According to PET-MAD-S 1.6 (machine-learned potential), Zr substituting for Ti in Ti2In5 (space group P4/mbm) (1 in 8) has a substitution energy of -0.40 eV. According to r2SCAN+rVV10, Zn substituting for Ti in Ti2AlC MAX phase (space group P63/mmc) (1 in 16) has a substitution energy of 3.28 eV.